## dissociation of adsorbed CH₃C into CH₂C* and H* on Si-terminated t-MoSi₂(112) (tetragonal)
harmonic transition-state theory on RPBE//rev-vdW-DF2 results
log10 k_fwd (s⁻¹) at 200 °C: 0.1
log10 k_fwd (s⁻¹) at 300 °C: 2.3
log10 k_fwd (s⁻¹) at 400 °C: 3.9